Computed values

crystal	case	theory	remark	thermochemical threshold energy at 0 K [eV]
reaction LaOF(g) + e⁻ → LaO(g) + F⁻(g)	-	PBE0-D3(BJ)//ωB97X-D3(BJ)	not checked against measurements	2.79
dissociative attachment (e + PbBr → Pb + Br⁻, gas phase)	-	PBE0-D3(BJ)//ωB97X-D3(BJ)	not checked against measurements; an atom's spin-orbit lowering may be too small	-0.38
the gas-phase dissociative electron attachment e⁻ + AlH2Cl → AlHCl⁻ + H	-	B2GP-PLYP-D3(BJ)//ωB97X-D3(BJ)	not checked against measurements	2.00
gas-phase DEA reaction RuF(NH2) + e⁻ → Ru(NH2)⁻ + F	-	r2SCAN-D4//ωB97X-D3(BJ)	not checked against measurements; a ground state's spin is unsure	4.33
the gas-phase dissociative ionization e⁻ + SnMe(OH)2 → SnMe(OH)⁺ + OH + 2 e⁻	-	CCSD(T)//ωB97X-D3(BJ)	not checked against measurements	10.72
reaction TaCl$_2$Br(g) + e⁻ → TaClBr(g) + Cl⁻(g)	-	r2SCAN-D4//ωB97X-D3(BJ)	not checked against measurements; a ground state's spin is unsure	1.24
gas-phase ion-pair formation e⁻ + SbMe3 → SbMe2⁺ + CH3⁻ + e⁻	-	r2SCAN-D4//ωB97X-D3(BJ)	not checked against measurements	10.02
gas-phase dissociative electron attachment e⁻ + NiH(dmap) → NiH⁻ + dmap	dmap: 1-dimethylamino-2-propoxo	B2GP-PLYP-D3(BJ)//ωB97X-D3(BJ)	not checked against measurements; a ground state's spin is unsure	3.85
the gas-phase dissociative electron attachment e⁻ + Si(OH)(OEt)3 → Si(OEt)3 + OH⁻	-	ωB97M-V//ωB97X-D3(BJ)	not checked against measurements	4.24
reaction POBr$_2$(g) + e⁻ → PBr$_2$(g) + O⁻(g)	-	CCSD(T)//ωB97X-D3(BJ)	not checked against measurements	3.41
gas-phase dissociative ionization e⁻ + ZnMe(OAc) → Zn(OAc) + CH3⁺ + 2 e⁻	-	ωB97M-V//ωB97X-D3(BJ)	not checked against measurements	12.91
reaction C$_2$H$_3$Cl(g) + e⁻ → CH$_2$CCl(g) + H⁻(g)	parent molecule: chloroethylene	r2SCAN-D4//ωB97X-D3(BJ)	not checked against measurements	3.68
gas-phase dissociative electron attachment e⁻ + c-C2H4O → C2H3O (SMILES [CH]1CO1) + H⁻	parent molecule: ethylene oxide	B2GP-PLYP-D3(BJ)//ωB97X-D3(BJ)	not checked against measurements	3.82
ionizing electron–SnF$_2$(OH) collision producing SnF$_2$ + OH⁺ + 2e in the gas phase	-	r2SCAN-D4//ωB97X-D3(BJ)	not checked against measurements	14.71
the gas-phase dissociative electron attachment e⁻ + AsMe2Ph → AsMePh⁻ + CH3	-	ωB97M-V//ωB97X-D3(BJ)	not checked against measurements	1.51
the gas-phase dissociative ionization e⁻ + SF3Br → SF3 + Br⁺ + 2 e⁻	-	CCSD(T)//ωB97X-D3(BJ)	not checked against measurements	13.47
polar dissociation of an isolated CHFBrI molecule to CHFI⁺ and Br⁻ by electron impact	-	PBE0-D3(BJ)//ωB97X-D3(BJ)	not checked against measurements	7.61
gas-phase dissociative electron attachment e⁻ + HfEtCl2 → HfEtCl + Cl⁻	-	B2GP-PLYP-D3(BJ)//ωB97X-D3(BJ)	not checked against measurements; the spin-orbit correction may lower a closed shell slightly too much	1.70
dissociative ionization of gas-phase CF$_2$Cl by electron impact to give CFCl⁺ + F + 2e⁻	-	r2SCAN-D4//ωB97X-D3(BJ)	not checked against measurements	14.08
the gas-phase dissociative electron attachment e⁻ + GeMeCl → GeCl + CH3⁻	-	CCSD(T)//ωB97X-D3(BJ)	not checked against measurements	2.66
Zn(NiPr$_2$)⁻ + H dissociation channel of electron attachment to an isolated ZnH(NiPr$_2$) molecule	-	B2GP-PLYP-D3(BJ)//ωB97X-D3(BJ)	not checked against measurements	2.18
ZrF$_3$(C$_2$H$_4$) + F⁺ + 2e⁻ channel in the electron ionization of gas-phase ZrF$_4$(C$_2$H$_4$)	-	r2SCAN-D4//ωB97X-D3(BJ)	not checked against measurements	23.37
gas-phase ion-pair formation e⁻ + GeMe2Cl2 → GeMeCl2⁻ + CH3⁺ + e⁻	-	r2SCAN-D4//ωB97X-D3(BJ)	not checked against measurements	10.48
the gas-phase dissociative electron attachment e⁻ + WH6 → WH5⁻ + H	-	B2GP-PLYP-D3(BJ)//ωB97X-D3(BJ)	not checked against measurements	1.39